Simulation summary

Crystal & Symmetry & Functional & Mean atomic volume [A^3/atom] \\
\hline
Cd$_{6}$S$_{5}$Se & Pmm2 & PBEsol+U & 25.3 \\